{"compound": "CaLaPb₆", "space_group": "Fm3̄m", "method": "PBEsol", "remark": "doubtful", "energy of mixing from LaPb3 and CaPb3 in the Pm-3m structure [meV/atom]": 4.292}